DFT results

Task: estimate the DD-PBE0 on HSE06 geometries result for Ti<sub>Zr</sub>–Mg<sub>Zr</sub> in m-O<sub>2</sub>Zr (charge -1, spin 1/2, about C1 symmetry, nucleus: Zr with 7 O at 2.03 to 2.26 Å, 2.21 Å from the atom with the most spin) (remark: this charge is never the stable one).
Answer: quadrupolar coupling constant of ⁹¹Zr 19.2 MHz and net spin within the atom's Voronoi cell -0.012 electrons